- monoclinic Ba2WO5 (C2/c): PBEsol Debye characteristic temperature from elastic data 317.9 K